α-cristobalite SiO2(101) with 4.9 Si-CH3 per nm², etch step (*O)3Si(CH3) + HF(g) → (*O)3SiF + CH4(g) (HF replacing CH3), 1.63 nm² cell; ωB97M-V//r²SCAN+rVV10 with a CCSD(T) cluster correction (remark: r2SCAN+rVV10 missed its lab check on barriers); activation barrier (from the adsorbed state): 2.20 eV; transition-state energy (relative to the separated reactants): 1.81 eV; reverse barrier (from the adsorbed products): 3.52 eV